Computed values

1. Ta3Nb9Cr4 (Pm-3m): r²SCAN-L (remark: doubtful: it includes the strain energy of another functional's geometry) formation energy referenced to the Fm-3m phases of Nb3Cr and Ta3Cr 16.67 meV atom⁻¹